Calculated properties

Calculations on gaseous SbOCl (name: chlorooxoantimony) with binary-encounter-Bethe (BEB) theory on Hartree-Fock orbitals with an ωB97M-V threshold (remark: not checked against measurements) yield a maximum total electron-impact ionization cross section of 8.46 Å² and an energy of the electron-impact ionisation cross-section maximum of 72 eV. Calculations on a Ga atom (with a share of the trapped electrons; neighbours O at 1.94, 2.00, 2.01 and 2.25 Å; nearest metal Ga at 3.10 Å; 1.8 Å from the defect) at an O vacancy (charge 0; the missing O was bonded to 1 In, 1 Ga and 1 Zn; nearest metals Ga at 1.8 Å, In at 2.1 Å, Zn at 2.4 Å, Ga at 2.8 Å and Ga at 3.2 Å) in amorphous form of InGaZnO4 with HSE06 ΔSCF on r2SCAN geometries (remark: not checked against measurements; a learned potential made the glass; it may ionize in a larger cell) yield a Ga 2p binding energy relative to the average for gallium in the defect-free film of -0.55 eV.